{"compound": "YMg3N3", "space_group": "R-3", "method": "r2SCAN", "theoretical minimum direct band gap [eV]": 2.56}
{"compound": "lithium aluminum nitride Li3AlN2", "space_group": "#206", "method": "HSE06", "theoretical minimum direct band gap [eV]": 4.15, "observed": "band gap 4.4 eV (direct)"}
{"compound": "magnesium mercury oxide MgHg3O4", "space_group": "#5", "method": "r²SCAN+rVV10", "theoretical minimum direct band gap [eV]": 1.91}
{"compound": "calcium aluminum oxide CaAl2O4", "space_group": "#11", "method": "HSE06", "theoretical minimum direct band gap [eV]": 6.91}